Simulation summary

amorphous InGaZnO4 of low density (5.53 g/cm³), O atom (of a hydroxyl; neighbours In at 2.13 Å (which has 5 O), In at 2.16 Å (6 O); H at 0.982 Å; 0.98 Å from the defect) at interstitial H (charge -1; as a hydroxyl; nearest metals Zn at 2.3 Å, In at 2.5 Å, In at 2.6 Å, In at 3.0 Å and Ga at 3.5 Å)
functional: HSE06 on r²SCAN geometries
remark: such values missed their lab check; a learned potential made the glass; metals trap two of the electrons, and in HSE06 such forms are almost never as stable as charge +1; includes a lasting rearrangement of the glass
¹⁷O NMR quadrupolar coupling parameter C_Q: -5.47 MHz
quadrupolar asymmetry parameter ηQ: 0.85